Computed values

[r2SCAN+D3(BJ)] Sn3PtS6Se2 [P3m1]: computed electronic band gap = 0.55 eV
[r2SCAN+D3(BJ)-ATM] Rb3Ag2I5 [Immm]: directionally averaged hole effective mass (harmonic mean) = 0.869 mₑ
[PBEsol] AcScTeO₆ [No. 149], +1% [0001] uniaxial strain: energy relative to the unstrained structure = 0.391 meV atom⁻¹, applied uniaxial stress (σ > 0 for tension) = 1.078 GPa
[PBEsol] Pd2HgCu3 [P4/mmm]: volume = 13.8 Å^3/atom
[HISS+SOC] chalcopyrite MgGeP₂, ε_biax = +2% in the (100) plane: computed minimum direct energy gap = 2.474 eV, energy relative to the unstrained structure = 6.038 meV atom⁻¹, average of the two in-plane principal stresses (tension taken as positive) = 2.184 GPa [measured: unstrained MgGeP2 (sphalerite, F-43m): band gap 2.0 eV]
[HSE06] Ta₂WTiC₂ [No. 6]: computed electronic band gap = 0.00 eV
[LDA] Na2HgTe [Fm-3m]: formation energy from the elements = -0.64 eV per atom
[PBEsol] InSbS [P21/m]: computed electronic band gap = 0.75 eV
[r2SCAN+D3(BJ)] HfTi₂S₆ [No. 162]: unit-cell parameter a = 6.034 Å, cell length c = 5.760 Å, crystallographic density Dx = 4.266 g cm⁻³, average nearest-neighbor distance = 2.441 Å
[SCAN+rVV10] Rb₂NbMnF₆ [No. 225]: largest single-site spin moment (m_max) = 4.557 μB
[DD-RSH-CAM] HgZn3S4 [R3m]: computed electronic band gap = 2.29 eV
[PET-OMAD-S (machine-learned potential)] AgInTe₂ [No. 115]: bulk modulus B0 = 40 GPa [measured: AgInTe2 (chalcopyrite, I-42d): bulk modulus 29.6 GPa]
[r2SCAN] Pb₂Sn₂MgTe₅ [No. 160]: electron band mass = 0.15 mₑ
[PBEsol] NiPt [No. 166], (10-10) in-plane biaxial strain of +2.25%, no out-of-plane cell relaxation (remark: without LO-TO splitting): top zone-centre optical mode = 227 cm-1
[optB88-vdW] Na₄AuIBrCl [No. 10]: electron band mass = 0.33 mₑ
[WC] VAl [No. 65]: volume = 13.8 Å^3/atom
[HSE06] Nb₂Mo₃Si [No. 65]: computed electronic band gap = 0.00 eV
[PBEsol] TiCu₃ [No. 225]: lowest optical-branch frequency at the BZ center (negative for an imaginary mode) = 157.9 cm-1
[PBEsol] LaSbO4 [I41/a]: bulk modulus B0 = 121 GPa
[HSE06] In₃SeS [No. 10]: volume = 26.2 Å^3/atom
[PBEsol] Ag2CoSnS4 [I-42m] (remark: not the ground state; without LO-TO splitting): top zone-centre optical mode = 315 cm-1
[r2SCAN] Sr₂Si₃GeO₁₀ [No. 2], lattice parameters set to Ca₂Si₃GeO₁₀ values (remark: without LO-TO splitting): top zone-centre optical mode = 1027 cm-1
[LDA] rhombohedral graphite (C) [No. 166], under 3 GPa pressure (remark: doubtful: the k-mesh, or the interpolation on it, may be too coarse; without LO-TO splitting): top zone-centre optical mode = 1639 cm-1 [measured: C (diamond, Fd-3m) at ambient pressure: highest zone-centre phonon 1332 cm⁻¹ (single crystal, T2g, Raman)]
[HSE12] SnGe₄Si [No. 156]: computed electronic band gap = 0.38 eV
[PET-MAD-S 1.6 (machine-learned potential)] BaLa₂Zn₃ [No. 123]: elastic tensor component C44 = 20.03 GPa, Poisson's ratio (Voigt–Reuss–Hill average) = 0.316, longitudinal sound velocity vl (polycrystalline) = 3.103 km s⁻¹, shear sound speed (polycrystalline) = 1.610 km s⁻¹, Debye temperature ΘD from the average sound velocity = 175.8 K
[rev-vdW-DF2] Sc₂PSe [No. 123]: electronic DOS in a window of about ±0.2 eV centered on the Fermi energy = 0.385 states/eV per atom, mean magnitude of the group velocity on the Fermi surface = 6.352 10⁵ m/s
[RPA@PBEsol] MnRuAs4 [P2/m] (remark: doubtful: it includes the strain energy of another functional's geometry): formation energy from the elements = -0.35 eV per atom
[PBEsol] Ba₂Cd₂O₂SeTe [No. 156] (remark: doubtful): static relative permittivity = 12.2
[SCAN+rVV10] Hf3Te2 [I4/mmm], +4.5% uniaxial strain along [100], other dimensions held: electronic DOS in a window of about ±0.2 eV centered on the Fermi energy = 0.493 states/eV per atom, energy relative to the unstrained structure = 20.91 meV atom⁻¹, applied uniaxial stress (σ > 0 for tension) = 6.122 GPa
[PBEsol+D3] BaZnO2 [Cmcm]: computed minimum direct energy gap = 2.361 eV
[PET-OMat-S (machine-learned potential)] ordered PtI₀.₅Br₁.₅ [No. 1]: formation energy from the elements = -0.35 eV per atom
[PBEsol] Mo₂P₃ [No. 187]: lowest optical-branch frequency at the BZ center (negative for an imaginary mode) = 144.0 cm-1